DFT results

gallium(III) nitride (GaN), vacancy-Al pair (V_Ga–Al_Ga), C1-symmetric defect with net charge -3 | PBEsol at r2SCAN's lattice | shortest Al–N bond length at the defect 1.803 angstrom